First-principles data

Crystal & Symmetry & System & Functional & Work function [eV] \\
\hline
Nd$_{2}$Ni$_{2}$Sn(010) surface & Immm & non-spin-polarized & r2SCAN & 3.77 \\